Simulation summary

O2S3Sb2Sr2 [C2/m] by r²SCAN → electron effective mass m* 0.42 m₀
F6GeMg [Fm-3m] by HSE → calculated band-gap energy 8.37 eV
Hf6Zr2N (hafnium zirconium nitride) [Fm-3m] by r²SCAN → unscreened plasma frequency 4.33 eV, v_F,rms 3.95 ×10⁵ m/s, product of resistivity and mean free path 11.0 ×10⁻¹⁶ Ω m²
B2Na2S5 [Pnma] by r²SCAN → average Bader charge of Na 0.88 e, average Bader charge of B 1.78 e, average Bader charge of S -1.06 e
C8H5F3O2 [P21/c] by r2SCAN+rVV10 shifted to the HSE06 gap → optical absorption edge at 1 μm⁻¹ (direct transitions only) 4.53 eV, calculated offset of the absorption onset above the band gap 0.08 eV, optical absorption edge at 10 μm⁻¹ (direct transitions only) 4.53 eV, direct absorption coefficient at 589 nm 0.00 per μm, maximum theoretical PV efficiency for a 0.5-micrometer-thick absorber (direct absorption only) 0.0 %
BBiO9Se3 [P21/c] by r2SCAN shifted to the HSE06 gap+SOC → refractive index in the long-wavelength limit 2.01, ion-clamped dielectric constant 4.05, RI at 589 nm 2.07, static electronic birefringence 0.078, double refraction for 589 nm light 0.085, Abbe no. 25
La4SnSi (lanthanum tin silicide) [P21/m] by r²SCAN → enthalpy of formation -0.63 eV per atom
Y5CuS4 (yttrium copper sulfide) [C2/m] by r²SCAN → mean Y Bader volume 15.6 Å³, mean Cu Bader volume 29.4 Å³, mean S Bader volume 27.2 Å³
Rb3LiOsO4 (rubidium lithium osmium oxide) [C2/c] by r²SCAN → average Bader charge of Rb 0.83 e, average Bader charge of Li 0.88 e, average Bader charge of Os 1.55 e, average Bader charge of O -1.23 e
BrI4Rb5 [I4/mmm] by r2SCAN+rVV10 → electron effective mass m* 0.37 m₀
α-ThSi2-type LaSi2 by r²SCAN → unscreened plasma frequency 4.86 eV, v_F,rms 6.68 ×10⁵ m/s, product of resistivity and mean free path 15.0 ×10⁻¹⁶ Ω m², lowest free-carrier plasma energy 4.56 eV, maximum plasma energy ħω_p 5.01 eV, product of bulk resistivity and mean free path (ρ_0λ) along the optimal axis 14.1 ×10⁻¹⁶ Ω m²
C12H16FeN2O8 [C2/m] by r2SCAN+rVV10 → elastic shear modulus 6.9 GPa, modulus of elasticity in tension 18.5 GPa, ν 0.35, theoretical density 1.79 g/cc, bulk modulus of elasticity 17.5 GPa, universal anisotropy index (5G_V/G_R + K_V/K_R − 6) 7.1